Relaxed structures from a DFT study of Ga on Hf's site near the interface of amorphous HfO2 on amorphous InGa3Zn2O8

They can include metastable forms and reference structures, such as a clean host or a free molecule. Learned potentials proposed many of the starting structures, and made any amorphous part.

A periodic cell (Ga31Hf39In10O160Zn20, charge -1), relaxed in HSE06:
260
Lattice="11 0 0 0 11 0 0 0 25.96" pbc="T T T"
O 8.357 1.644 0.009
Ga 0.86 4.877 0.146
O 6.164 8.463 0.103
O 0.69 1.379 0.424
Ga 1.758 9.393 0.52
O 4.103 10.96 0.453
O 4.473 5.75 0.737
Zn 4.698 1.805 0.81
O 0.476 8.09 0.84
O 10.232 5.856 0.932
O 3.358 8.445 0.904
In 9.84 2.515 1.18
O 7.755 10.018 1.268
Zn 7.294 0.91 1.53
O 1.796 5.519 1.651
O 7.159 5.849 1.712
Zn 7.045 7.986 1.805
In 9.787 9.849 1.825
Ga 4.442 9.787 1.944
O 1.02 10.37 1.944
Zn 5.659 4.549 2.002
O 6.164 2.594 2.1
Ga 1.434 1.279 2.155
O 3.17 2.027 2.151
Ga 0.499 6.787 2.251
O 8.979 7.803 2.349
O 0.619 3.037 2.435
In 3.449 6.76 2.445
O 9.402 0.883 2.497
Ga 8.878 5.654 2.535
O 8.932 3.772 2.62
Zn 2.607 3.838 2.685
O 5.74 0.03 2.845
O 5.174 8.075 2.846
O 1.71 7.842 3.157
O 4.208 4.897 3.359
O 3.33 10.189 3.38
Zn 7.492 2.897 3.539
O 10.591 5.825 3.549
Zn 4.077 1.02 3.641
Ga 1.52 9.651 3.713
Ga 0.136 4.096 3.9
O 10.296 9.64 3.99
O 1.18 0.744 4.088
O 8.194 6.076 4.312
Ga 6.715 10.645 4.337
In 10.082 0.799 4.505
In 9.038 7.983 4.492
O 1.879 4.268 4.578
O 7.067 8.889 4.628
Ga 5.424 7.868 4.682
O 8.002 0.912 4.918
O 3.458 6.876 4.884
O 10.267 2.958 5.054
O 6.614 3.57 5.072
Ga 3.45 5.035 5.146
O 3.708 1.951 5.24
Ga 7.222 5.196 5.542
O 1.62 9.301 5.578
O 5.898 6.44 5.703
O 5.821 0.192 5.874
In 1.922 1.277 5.996
Zn 5.083 2.904 6.134
Ga 2.74 8.001 6.114
O 4.552 8.671 6.322
O 9.713 7.918 6.46
O 10.802 0.338 6.571
Ga 7.368 1.002 6.703
Zn 0.01 9.338 6.67
Ga 10.475 3.407 6.81
O 4.083 4.514 6.825
Ga 4.718 10.363 7.058
O 1.091 2.66 7.312
O 7.948 5.181 7.266
O 10.553 5.161 7.273
O 3.025 0.017 7.378
Zn 5.644 7.229 7.398
O 6.33 2.275 7.537
O 9.134 2.365 7.612
Ga 9.132 6.603 7.604
O 2.051 7.41 7.709
O 8.297 10.759 7.767
Ga 9.882 0.681 8.182
O 7.388 7.638 8.227
Zn 0.932 5.886 8.281
O 5.785 10.401 8.536
In 7.691 3.581 8.657
O 0.431 9.774 8.659
Ga 4.221 4.653 8.753
Ga 7.437 9.408 8.834
O 4.545 6.645 8.885
Ga 2.206 10.335 8.887
Zn 1.789 2.642 9.028
Zn 5.476 1.504 9.16
O 3.785 2.864 9.161
O 10.196 6.881 9.213
Ga 2.851 7.38 9.444
O 6.023 4.625 9.534
O 2.373 5.452 9.601
O 3.459 9.169 9.579
O 1.958 0.766 9.975
O 9.895 0.968 10.027
Ga 10.726 8.675 10.002
O 7.168 2.047 10.089
O 8.944 9.309 10.11
In 6.328 6.632 10.169
O 8.859 4.15 10.446
O 6.416 8.841 10.463
O 1.342 7.813 10.606
Ga 9.552 5.853 10.679
Ga 4.848 9.863 10.695
O 4.826 0.679 10.757
O 1.126 3.14 10.763
Ga 8.303 0.935 11.012
Zn 0.476 0.429 11.121
In 3.325 1.985 11.208
O 8.143 6.852 11.158
Ga 1.846 4.798 11.407
Zn 7.253 3.474 11.566
O 3.535 4.007 11.706
O 10.97 5.311 11.7
Ga 7.949 8.807 11.662
O 5.116 6.649 11.866
O 0.09 9.584 11.852
In 10.293 3.136 12.051
O 7.688 10.683 12.204
O 4.518 9.346 12.403
O 8.38 2.094 12.498
Ga 4.735 5.042 12.539
Ga 1.137 8.019 12.496
O 0.014 1.278 12.815
O 2.11 6.306 12.826
O 2.843 0.947 12.935
O 6.223 4.084 12.988
Zn 5.707 8.033 13.195
O 1.281 3.704 13.35
O 10.599 7.392 13.42
O 7.611 8.239 13.351
Zn 10.414 10.411 13.473
Zn 3.457 10.209 13.644
O 9.715 4.184 13.831
Hf 0.257 5.506 13.886
Hf 7.426 0.786 14.101
Hf 1.58 1.926 14.117
O 2.111 8.602 14.06
O 4.308 5.236 14.382
Zn 8.929 7.468 14.532
O 5.741 2.009 14.739
Hf 3.184 6.92 14.725
O 8.947 10.674 14.724
O 4.934 7.92 14.973
Hf 5.737 4 15.072
O 0.559 10.79 15.069
O 8.483 2.114 15.344
O 6.144 10.6 15.279
O 1.665 5.676 15.376
O 3.039 2.42 15.519
O 3.311 10.563 15.54
O 7.333 5.027 15.611
O 10.084 5.925 15.63
O 0.408 2.192 15.762
Hf 9.144 4.067 15.835
Hf 9.959 0.837 16.114
Hf 4.616 0.964 16.141
O 7.968 7.881 16.157
Hf 1.583 9.443 16.183
Hf 6.169 8.838 16.447
O 2.725 7.676 16.612
O 0.006 8.091 16.721
O 5.411 3.939 17.058
O 10.958 4.099 17.084
Hf 0.678 6.179 17.097
Hf 1.832 2.97 17.173
O 10.119 10.366 17.5
O 5.961 1.198 17.627
O 5.494 7.17 17.573
O 8.447 4.264 17.747
Hf 6.844 5.594 17.837
Hf 9.138 8.474 17.758
O 9.541 1.824 17.884
O 3.512 1.864 17.907
O 4.943 9.699 17.915
O 7.491 9.667 17.91
O 2.177 10.066 17.915
O 2.174 4.82 18.013
Hf 3.684 8.071 18.474
O 1.069 1.738 18.553
O 8.234 6.831 18.704
Hf 5.277 2.813 18.843
Hf 10.057 3.64 18.938
O 10.744 5.757 18.926
O 1.663 7.509 19.007
Hf 6.415 10.925 19.227
Hf 10.093 0.409 19.255
Hf 2.707 0.475 19.345
O 6.105 4.725 19.457
O 10.131 8.417 19.553
O 3.829 6.404 19.668
O 6.926 2.081 19.821
Hf 1.773 5.618 19.931
O 4.648 0.901 19.997
O 3.29 9.411 20.122
O 8.373 10.793 20.109
O 0.8 10.78 20.178
O 0.751 3.877 20.303
O 8.886 4.518 20.341
O 9.914 2.059 20.443
O 4.235 3.405 20.498
Hf 9.45 6.506 20.481
Hf 0.952 8.771 20.544
O 6.133 9.764 20.925
O 2.404 1.582 21.148
Hf 4.705 5.309 21.219
Hf 7.541 3.286 21.308
O 0.398 6.77 21.277
O 8.05 7.695 21.347
Hf 0.599 2.257 21.528
O 2.641 5.583 21.754
Hf 8.095 9.638 21.8
Hf 4.387 9.086 21.941
O 10.305 9.471 21.907
O 6.607 4.942 22.011
O 5.231 7.184 22.034
Hf 4.215 1.983 22.126
O 2.269 8.434 22.149
O 6.228 2.168 22.551
O 9.109 5.786 22.583
O 4.227 10.972 22.658
O 8.713 2.792 22.891
O 4.206 3.966 22.947
Hf 7.179 6.724 22.984
O 0.546 3.471 23.098
Hf 1.613 6.768 23.082
O 0.403 0.961 23.226
O 6.963 8.787 23.385
O 8.692 10.663 23.488
Hf 10.704 10.139 23.744
Hf 9.719 4.314 23.792
O 0.294 8.175 23.944
O 3.167 1.668 24.11
O 4.137 8.973 24.076
O 3.057 6.364 24.426
Hf 7.136 2.281 24.466
O 0.267 5.8 24.501
O 5.751 6.037 24.484
Ga 3.609 10.787 24.505
Hf 1.294 2.165 24.685
Hf 4.13 4.528 24.823
O 8.306 7.005 24.814
O 6.371 0.425 24.912
O 8.028 4.151 24.891
O 1.737 10.279 24.887
Hf 7.495 9.849 25.107
Hf 4.56 7.529 25.348
O 5.445 3.085 25.423
Hf 10.16 7.382 25.397
O 10.687 3.515 25.508
O 2.326 3.84 25.472
O 9.655 9.471 25.516
Zn 7.234 5.624 25.793

A periodic cell (Ga30Hf40In10O160Zn20), relaxed in r2SCAN:
260
Lattice="11 0 0 0 11 0 0 0 25.96" pbc="T T T"
Ga 0.885 4.738 0.232
O 4.493 0.067 0.648
O 4.434 5.875 0.638
O 3.547 8.54 0.846
O 10.333 5.762 0.906
O 0.361 8.117 0.884
In 9.464 2.556 1.023
Ga 1.837 9.218 0.952
Zn 4.94 1.972 1.073
O 7.711 9.913 1.329
O 1.867 5.48 1.676
Zn 7.33 0.77 1.795
O 7.138 5.741 1.82
Zn 7.052 7.91 1.782
In 9.767 9.789 1.848
O 0.939 10.474 1.994
Ga 4.569 9.812 2.065
O 3.256 2.038 2.174
O 6.512 2.546 2.162
O 0.585 2.881 2.163
Ga 1.535 1.263 2.262
Ga 0.586 6.76 2.26
O 8.979 7.724 2.336
O 9.334 0.918 2.462
In 3.597 6.698 2.471
Ga 8.914 5.72 2.574
Zn 2.66 3.823 2.656
O 9.119 3.824 2.674
Zn 6 4.366 2.777
O 1.853 8.032 2.849
O 5.253 8.104 2.884
O 5.794 0.027 3.034
O 3.301 10.268 3.338
O 4.224 4.834 3.407
O 10.678 5.847 3.558
Zn 4.139 1.019 3.748
Ga 0.034 3.976 3.705
Zn 7.944 2.731 3.828
Ga 1.52 9.712 3.803
O 10.359 9.621 3.959
O 1.237 0.78 4.143
O 8.256 6.083 4.36
O 1.788 4.031 4.459
In 9.155 7.956 4.549
Ga 6.804 10.678 4.506
In 10.141 0.739 4.565
Ga 5.594 7.981 4.72
O 7.217 8.923 4.716
O 6.562 3.71 4.797
O 3.141 6.718 4.841
O 8.058 1.01 4.987
O 10.141 2.953 4.991
O 3.761 2.055 5.245
Ga 3.278 4.914 5.173
Ga 7.2 5.245 5.551
O 5.815 6.442 5.643
O 1.613 9.228 5.583
O 5.886 0.219 5.996
In 1.977 1.389 6.06
Zn 5.149 2.998 6.113
Ga 2.728 7.91 6.128
O 4.538 8.659 6.254
O 9.755 7.945 6.525
O 10.873 0.356 6.6
Ga 7.459 1.079 6.838
Ga 10.418 3.431 6.765
O 4.045 4.52 6.832
Zn 0.069 9.333 6.765
Ga 4.718 10.339 7.096
O 1.08 2.806 7.289
O 7.866 5.206 7.272
O 10.472 5.181 7.279
O 3.025 0.023 7.377
Zn 5.617 7.185 7.389
O 6.333 2.379 7.516
O 9.11 2.327 7.592
Ga 9.092 6.629 7.636
O 1.989 7.449 7.747
O 8.34 10.751 7.822
O 7.363 7.645 8.218
Ga 9.955 0.641 8.252
Zn 0.884 5.883 8.286
O 5.772 10.414 8.589
In 7.699 3.619 8.684
O 0.377 9.855 8.708
Ga 4.171 4.649 8.779
O 4.517 6.64 8.873
Ga 7.428 9.414 8.861
Ga 2.196 10.359 8.899
Zn 1.709 2.673 9.035
Zn 5.431 1.54 9.13
O 3.74 2.848 9.138
O 10.178 6.908 9.236
Ga 2.827 7.393 9.465
O 5.984 4.602 9.62
O 2.336 5.461 9.605
O 3.455 9.184 9.569
O 1.931 0.795 9.98
O 7.15 2.031 10.048
Ga 10.699 8.698 10.035
O 9.894 1.036 10.095
In 6.3 6.641 10.176
O 8.921 9.333 10.151
O 8.838 4.162 10.472
O 6.397 8.834 10.485
O 1.327 7.856 10.62
Ga 9.527 5.881 10.693
Ga 4.845 9.895 10.68
O 4.845 0.716 10.772
O 1.09 3.147 10.782
Ga 8.258 0.915 11.005
Zn 0.484 0.471 11.179
In 3.318 2.004 11.189
O 8.111 6.859 11.206
Ga 1.814 4.816 11.406
Zn 7.144 3.464 11.513
O 3.513 4.036 11.681
O 10.956 5.342 11.698
Ga 7.92 8.799 11.695
O 5.044 6.707 11.857
O 0.073 9.633 11.871
In 10.217 3.132 11.991
O 7.652 10.677 12.222
O 4.482 9.391 12.398
O 8.282 2.102 12.496
Ga 4.706 5.082 12.503
Ga 1.12 8.072 12.502
O 2.086 6.356 12.83
O 2.811 0.979 12.935
O 10.966 1.321 12.876
O 6.195 4.125 12.972
Zn 5.654 8.069 13.183
O 1.293 3.772 13.348
O 10.565 7.439 13.412
O 7.553 8.256 13.396
Zn 10.317 10.41 13.462
Zn 3.427 10.249 13.639
O 9.696 4.193 13.797
Hf 0.22 5.543 13.854
Hf 7.385 0.824 14.064
Hf 1.575 2.006 14.089
O 2.089 8.646 14.074
O 4.255 5.26 14.353
Zn 8.898 7.482 14.523
O 5.71 2.03 14.701
Hf 3.146 6.937 14.696
O 8.862 10.678 14.738
Hf 5.67 4.02 15.024
O 4.886 7.957 14.97
O 0.433 10.71 15.068
O 8.47 2.15 15.32
O 6.071 10.625 15.268
O 1.628 5.692 15.355
O 3.061 2.511 15.504
O 3.238 10.627 15.537
O 7.266 5.076 15.566
O 10.031 5.97 15.602
O 0.471 2.103 15.798
Hf 9.067 4.119 15.763
Hf 9.917 0.841 16.088
Hf 4.583 0.999 16.107
Hf 1.539 9.46 16.144
O 7.909 7.876 16.154
Hf 6.133 8.874 16.4
O 2.675 7.678 16.605
O 10.958 8.114 16.711
O 5.38 3.959 17.026
O 10.925 4.103 17.008
Hf 0.646 6.212 17.052
Hf 1.819 2.987 17.158
O 10.053 10.388 17.507
O 5.937 1.222 17.608
O 5.438 7.207 17.552
O 8.398 4.282 17.693
Hf 9.098 8.492 17.725
Hf 6.809 5.65 17.777
O 9.495 1.833 17.873
O 3.468 1.864 17.896
O 4.898 9.74 17.91
O 7.449 9.695 17.892
O 2.088 10.099 17.913
O 2.157 4.835 17.999
Hf 3.658 8.099 18.422
O 1.014 1.808 18.624
O 8.211 6.849 18.672
Hf 5.269 2.863 18.786
Hf 10.009 3.656 18.846
O 10.722 5.768 18.876
O 1.631 7.522 18.981
Hf 10.015 0.419 19.242
Hf 6.369 10.933 19.192
Hf 2.651 0.498 19.317
O 6.039 4.805 19.402
O 10.104 8.44 19.531
O 3.82 6.499 19.695
O 6.901 2.123 19.79
Hf 1.759 5.63 19.895
O 4.621 0.939 19.981
O 3.224 9.447 20.093
O 8.314 10.796 20.116
O 8.826 4.54 20.234
O 0.714 10.819 20.216
O 0.689 3.91 20.281
O 4.172 3.461 20.412
Hf 9.446 6.493 20.422
O 9.762 2.099 20.462
Hf 0.933 8.775 20.484
O 6.097 9.703 20.908
O 2.373 1.608 21.13
Hf 4.733 5.339 21.17
O 0.39 6.792 21.249
Hf 7.64 3.247 21.273
O 8.015 7.634 21.311
Hf 0.539 2.269 21.404
O 2.63 5.555 21.719
Hf 8.027 9.582 21.773
Hf 4.248 2.013 21.947
Hf 4.312 9.048 21.869
O 10.211 9.389 21.915
O 6.643 4.899 21.958
O 5.255 7.179 22.103
O 2.252 8.431 22.123
O 6.249 2.138 22.489
O 9.157 5.665 22.479
O 4.257 10.966 22.495
O 4.267 3.989 22.893
O 8.656 2.868 23.013
O 0.444 3.471 23.011
Hf 7.249 6.625 22.968
Hf 1.634 6.741 23.049
O 0.471 0.877 23.179
O 8.629 10.766 23.412
O 7.22 8.656 23.507
Hf 10.57 10.137 23.667
O 3.263 1.73 23.942
Hf 9.677 4.391 23.927
O 0.394 8.222 24.013
O 4.125 9.014 24.053
O 3.163 6.366 24.291
Hf 7.141 2.164 24.389
Hf 1.383 2.272 24.431
O 0.336 5.726 24.505
O 5.872 5.907 24.498
O 6.109 0.298 24.55
Hf 4.099 10.944 24.573
Hf 4.205 4.507 24.785
O 8.516 6.382 24.758
Hf 7.522 9.936 25.16
O 8.226 3.771 25.343
Hf 4.648 7.462 25.309
O 5.508 3.014 25.383
O 2.378 3.836 25.426
Hf 10.2 7.31 25.37
O 9.535 9.338 25.4
O 1.849 10.521 25.354
O 10.828 3.231 25.522
O 8.206 1.116 25.811
O 1.325 0.81 25.893
Zn 7.169 5.331 25.92
O 6.313 8.376 25.945
